DFT results

## monoclinic P1 Se1 Si1 [P21/c]
r2SCAN+rVV10 results
bulk modulus: 30 GPa

## tetragonal Al1 As16 Mg8 Si7 [P-4]
r2SCAN meta-GGA results
shear modulus: 24 GPa
Young's modulus: 64 GPa

## hexagonal Be3 O4 Sr1 [P6322]
r2SCAN meta-GGA results
net moment: 0.00 μB per atom

## triclinic Ge16 O47 Sn1 Ti8 [P1]
HSE06 hybrid DFT results
net moment: 0.00 μB per atom

## tetragonal N8 Re2 Zn5 [I-4m2], elements: metals
r2SCAN meta-GGA results
energy of the cheapest swap of two unlike atoms: 4.92 eV

## monoclinic As7 Cu3 Li1 O32 S1 Sr8 [Pm]
r2SCAN+U results
volume: 15.3 Å³ per atom

## tetragonal Al1 Pt5 Zr1(111) surface [P4/mmm]
DFT (PBEsol) results
surface energy: 2.21 J/m²

## hexagonal Ag1 Te2 Tm6 [P-62m], face: (0 0 1)
r2SCAN, with faces that a learned potential relaxed and DFT didn't results
formation energy of a 5 nm particle, from slabs that a learned potential relaxed and DFT didn't: -0.503 eV per atom

## orthorhombic O4 V1 W1(001) surface [Pbcn]
r2SCAN meta-GGA results
adsorption energy of whole H2O in r2SCAN: -1.09 eV

## tetragonal As4 B2 Be1 Si1 [I-4]
HSE06 hybrid DFT results
energy of formation: -0.13 eV per atom

## monoclinic Ba2 La1 Pd4 Y1 [Pm]
r2SCAN meta-GGA results
density: 7.08 g/cm³
energy above competing phases: 28 meV/atom
cohesive energy: 4.28 eV/atom
states at Fermi level: 0.71 per eV per atom

## hexagonal Al1 C8 [P6/mmm]
r2SCAN meta-GGA results
energy of formation: 0.32 eV per atom

## orthorhombic Ga1 La1 Pt1 [Pnma]
r2SCAN+rVV10 results
volume: 21.3 Å³ per atom

## monoclinic O6 Sc1 Ti8(102) surface [P2/m]
r2SCAN meta-GGA results
surface energy: 1.53 J/m²

## trigonal Cd1 O6 Pb1 Te1(0001) surface [P-31c]
r2SCAN+rVV10 results
surface energy: 0.75 J/m²

## diamond-cubic germanium
HSE06 hybrid DFT results
calculated least direct gap: 0.87 eV

## Ag2HgSiSeS3 [Cm], (010) surface
r2SCAN meta-GGA results
remark: on (010), next to Ag, Hg and S
energy of H2's fragments side by side in r2SCAN: 0.05 eV

## hexagonal Ga1 Hf5 Sb3 [P63/mcm]
r2SCAN meta-GGA results
volume: 20.4 Å³ per atom

## cubic Al3 Ni3 Si4 [Im-3m], H interstitial
r2SCAN meta-GGA results
binding energy of one added H atom: -1.10 eV
volume that one added H atom takes up: 4.3 Å³
change of the cell's net moment with one H atom added: 0.00 μB

## Ho2ScOs7B2 [R3m]
r2SCAN meta-GGA results
shear modulus: 61 GPa
Young's modulus: 171 GPa

## orthorhombic Ac1 Cd1 Sb1 Se1(111) surface [Pmmn]
r2SCAN+rVV10 results
surface energy: 0.71 J/m²

## tetragonal Hf1 O4 Sn2 [P42/mbc]
HSE06 hybrid DFT results
calculated least direct gap: 2.58 eV

## orthorhombic H1 Mg1 P1 [Ama2]
a search for surface states (r2SCAN) results
remark: may differ on a face or cut of like energy; a learned potential puts a cut that couldn't be used 0.07 J/m² lower
calculated part of the gap that surface states fill: 0.00 eV
calculated reach of filled surface states into the gap: 0.00 eV
calculated reach of empty surface states into the gap: 0.00 eV

## trigonal As3 Bi1 O9 [P-3m1]
r2SCAN meta-GGA results
mean surface energy of the equilibrium shape: 0.52 J/m²
share of the equilibrium shape on its main form of face: 38 %
flatness of the equilibrium shape: 1.44
elongation of the equilibrium shape: 1
sphericity of the equilibrium shape: 0.91
formation energy of a 5 nm particle: -1.248 eV per atom

## rhombohedral As3 Cs1 O12 Zr2 [R-3c]
r2SCAN+rVV10 results
bulk modulus: 87 GPa

## orthorhombic Cr7 Ga5 O17 [Cmcm]
r2SCAN+U results
energy of formation: -2.19 eV per atom

## monoclinic magnesium gallium oxide (MgGa2O4) [P2/c], H interstitial
the study of a defect (r2SCAN, against HSE06's band edges) results
defect's formation energy in mid-gap, under the growth that favours it: 0.68 eV

## tetragonal Ag8 B7 Be1 Gd1 Hg15 Se32 [P-4]
HSE06 hybrid DFT results
calculated band gap: 0.96 eV

## monoclinic Ag2 Al2 Se3 Te1 [C2]
G0W0 from r2SCAN results
calculated band gap by G0W0: 2.49 eV

## NbFeOsAl [F-43m]
r2SCAN meta-GGA results
energy of formation: -0.38 eV per atom

## monoclinic Al3 Ba4 F1 N2 O17 Si1 Sr4 Y4 [Cm]
r2SCAN meta-GGA results
volume: 14.1 Å³ per atom

## hexagonal B3 C3 Li1 Mg1 [P6322]
r2SCAN+rVV10 results
net moment: 0.00 μB per atom